Formula & Case & Method & Remark & Result \\
\hline
reaction SiN(CH3)2* → N(CH3)2* + Si* on Si-terminated HfSi(210) (axes b < c < a) & - & optB88-vdW//rev-vdW-DF2 & the same calculation in rev-vdW-DF2 missed its lab check & activation barrier from the adsorbed reactant 0.83 eV \\
elementary step CH$_{3}$CH(CH$_{3}$)NC(CH$_{2}$)NC(CH$_{3}$)CH$_{3}$* → CH$_{3}$CH(CH$_{2}$)NC(CH$_{2}$)NC(CH$_{3}$)CH$_{3}$* + H* at the Ni/Si-terminated (111) surface of NiSi & - & RPBE//rev-vdW-DF2 & - & activation barrier from the adsorbed reactant 1.98 eV \\
the reaction TiF4* → TiF3* + F* on Al-terminated Al3Ti(110) & - & optB88-vdW//rev-vdW-DF2 & the same calculation in rev-vdW-DF2 missed its lab check & activation barrier from the adsorbed reactant 1.03 eV; energy of the transition state relative to the gas-phase reactant -1.45 eV \\
reaction ring-C6* → chain-C6* on Al-terminated θ-CuAl2(001) & chain-C6: a chain of bare carbon atoms, ring-C6: a ring of bare carbon atoms & r²SCAN+rVV10//rev-vdW-DF2 & the same calculation in rev-vdW-DF2 missed its lab check; the surface itself rearranges & activation barrier from the adsorbed reactant 1.27 eV \\
CH$_{2}$OH* → CH$_{2}$* + OH* on Al/Ni-terminated NiAl(110) & - & r²SCAN+rVV10//rev-vdW-DF2 & the same calculation in rev-vdW-DF2 missed its lab check & activation barrier from the adsorbed reactant 0.53 eV \\
reaction Al(N(CH3)2)* → Al* + N(CH3)2* on Al-terminated γ-TiAl(110) & - & RPBE//rev-vdW-DF2 & - & activation barrier from the adsorbed reactant 0.96 eV \\
reaction Co(cyclo[C(CHCH3)CHCHCHCH])(EtCp)* → Co(EtCp)* + cyclo[C(CHCH3)CHCHCHCH]* on Co(0001) & - & optB88-vdW//rev-vdW-DF2 & the same calculation in rev-vdW-DF2 missed its lab check & activation barrier from the adsorbed reactant 0.77 eV \\
elementary step HCHO* + * → CH$_{2}$* + O* on NiSi$_{2}$(111) with Si termination & - & optB88-vdW//rev-vdW-DF2 & the same calculation in rev-vdW-DF2 missed its lab check & activation barrier from the adsorbed reactant 0.98 eV; energy of the transition state relative to the gas-phase reactant -0.55 eV \\
splitting of a C6 chain into CCCC and C2 (all adsorbed) on the (211) face of rhodium & chain-C6: a chain of bare carbon atoms & rev-vdW-DF2 & this method missed its lab check & activation barrier from the adsorbed reactant 0.94 eV \\
the reaction Ni(EtCp)2* → Ni(cyclo[C(CHCH3)CHCHCHCH])(EtCp)* + H* on Ni-terminated δ-Ni2Si(100) (axes b < a < c) & - & RPBE//rev-vdW-DF2 & - & activation barrier from the adsorbed reactant 0.57 eV; energy of the transition state relative to the gas-phase reactant 0.23 eV \\
cyclo[CCCHCHCH]* → CHCHCHCC* on the Al-terminated (100) slab of RuAl & - & r²SCAN+rVV10//rev-vdW-DF2 & the same calculation in rev-vdW-DF2 missed its lab check & activation barrier from the adsorbed reactant 1.89 eV \\
elementary step Mo(PF)* + * → Mo* + PF* on Mo(110) & - & optB88-vdW//rev-vdW-DF2 & the same calculation in rev-vdW-DF2 missed its lab check & activation barrier from the adsorbed reactant 0.71 eV \\
breakdown of CH$_{3}$N(C)CH$_{2}$ already adsorbed on copper (111) into CH$_{3}$NC* and CH$_{2}$* & - & rev-vdW-DF2 & this method missed its lab check; a stray imaginary mode, so a lower structure may lie near & activation barrier from the adsorbed reactant 1.10 eV \\
the reaction Ru(C2H5)* → Ru* + C2H5* on Ru(10-11) & - & r²SCAN+rVV10//rev-vdW-DF2 & the same calculation in rev-vdW-DF2 missed its lab check; an earlier saddle may be higher & activation barrier from the adsorbed reactant 0.55 eV \\
TaN(10-11) surface reaction Ta(NH$_{3}$)I$_{3}$* → Ta(NH$_{3}$)I$_{2}$* + I* (ε phase, N-terminated slab) & - & r²SCAN+rVV10//rev-vdW-DF2 & the same calculation in rev-vdW-DF2 missed its lab check; the saddle has no imaginary mode on a rigid slab & activation barrier from the adsorbed reactant 0.04 eV \\
reaction SiCl* → Cl* + Si* on Si-terminated ZrSi2(021) (axes c < a < b) & - & rev-vdW-DF2 & this method missed its lab check & activation barrier from the adsorbed reactant 0.64 eV \\
ring-opening step cyclo[CCHCHCHCH]* → CHCHCHCCH* on Hf/N-terminated HfN(100) & - & rev-vdW-DF2 & this method missed its lab check; the program warned about an electronic state & activation barrier from the adsorbed reactant 1.93 eV \\
SiHCl$_{2}$* → SiCl$_{2}$* + H* on Ni(111) & - & r²SCAN+rVV10//rev-vdW-DF2 & the same calculation in rev-vdW-DF2 missed its lab check; the saddle is mainly another motion than the bond's breaking & activation barrier from the adsorbed reactant 0.14 eV \\
the reaction Si2Cl6* → 2 SiCl3* on Si-terminated tetragonal MoSi2(112) & - & r²SCAN+rVV10//rev-vdW-DF2 & the same calculation in rev-vdW-DF2 missed its lab check; the path may rise further; only an estimate, as no saddle converged & activation barrier from the adsorbed reactant 0.69 eV; energy of the transition state relative to the gas-phase reactant 0.09 eV \\
the reaction MoHCp2* → MoCp2* + H* on Mo/N-terminated β-Mo2N(001) & - & r²SCAN+rVV10//rev-vdW-DF2 & the same calculation in rev-vdW-DF2 missed its lab check & activation barrier from the adsorbed reactant 0.29 eV \\
the reaction SiHCl2* → SiCl2* + H* on Si-terminated tetragonal WSi2(112) & - & RPBE//rev-vdW-DF2 & - & activation barrier from the adsorbed reactant 0.63 eV \\
the reaction cyclo[CH2CH2CH2CHCH]* → cyclo[CH2CH2CHCHCH]* + H* on Sc/Si-terminated ScSi(010) (axes c < a < b) & - & RPBE//rev-vdW-DF2 & the program warned about an electronic state & activation barrier from the adsorbed reactant 0.78 eV; energy of the transition state relative to the gas-phase reactant 0.84 eV \\
elementary step SiH$_{3}$I* + * → SiH$_{3}$* + I* on CoSi$_{2}$(111) with Si termination & - & optB88-vdW//rev-vdW-DF2 & the same calculation in rev-vdW-DF2 missed its lab check & activation barrier from the adsorbed reactant 0.58 eV; energy of the transition state relative to the gas-phase reactant 0.12 eV \\
reaction RhCp(CO)* → Rh(Cp)* + CO* on Si-terminated MnP-type RhSi(011) (axes b < a < c) & - & optB88-vdW//rev-vdW-DF2 & the same calculation in rev-vdW-DF2 missed its lab check & activation barrier from the adsorbed reactant 0.03 eV \\
reaction SiHI$_{2}$* → SiI$_{2}$* + H* on Ru/Si-terminated CsCl-type RuSi(110) & - & r²SCAN+rVV10//rev-vdW-DF2 & the same calculation in rev-vdW-DF2 missed its lab check & activation barrier from the adsorbed reactant 0.85 eV \\
CCCC* dissociation to 2 C2* on the Si termination of TaSi$_{2}$(10-12) & - & RPBE//rev-vdW-DF2 & - & activation barrier from the adsorbed reactant 1.46 eV \\
surface reaction SiH$_{2}$Cl$_{2}$_ad → SiH$_{2}$Cl_ad + Cl_ad on Si-terminated NbSi$_{2}$(10-12) in the presence of 5.2 coadsorbed I per nm² & surface cell area 1.53 nm² & r²SCAN+rVV10//rev-vdW-DF2 & the same calculation in rev-vdW-DF2 missed its lab check on clean surfaces' barriers; the surface itself rearranges & activation barrier from the adsorbed reactant 1.25 eV; reverse activation barrier from the separately adsorbed products 1.84 eV; energy of the transition state relative to the gas-phase reactant 0.73 eV \\
the reaction W(CO)2* → W(CO)* + CO* on W(110) & - & optB88-vdW//rev-vdW-DF2 & the same calculation in rev-vdW-DF2 missed its lab check & activation barrier from the adsorbed reactant 1.05 eV \\
AlHCl* → AlCl* + H* on Ir(111) & - & r²SCAN+rVV10//rev-vdW-DF2 & the same calculation in rev-vdW-DF2 missed its lab check; a bond is so stretched that an adsorbate may be little more than its pieces & activation barrier from the adsorbed reactant 0.19 eV \\
IrCl(CO)$_{2}$* → IrCl(CO)* + CO* on Al/Ir-terminated IrAl(110) & - & rev-vdW-DF2 & this method missed its lab check; the barrier may be too low, as DFT didn't follow the whole path & activation barrier from the adsorbed reactant 0.12 eV \\
elementary step CH$_{3}$CHCH$_{3}$* → CH$_{3}$CCH$_{3}$* + H* at the Co/Si-terminated (100) surface of CoSi & - & r²SCAN+rVV10//rev-vdW-DF2 & the same calculation in rev-vdW-DF2 missed its lab check; the slab's lower magnetic state isn't used & activation barrier from the adsorbed reactant 0.56 eV \\
reaction Ti(CH3CH(CH3)O)4(NH)* → Ti(CH3CH(CH3)OH)(CH3CH(CH3)O)3N* on N/Ti-terminated TiN(100) & - & optB88-vdW//rev-vdW-DF2 & the same calculation in rev-vdW-DF2 missed its lab check & activation barrier from the adsorbed reactant 1.42 eV \\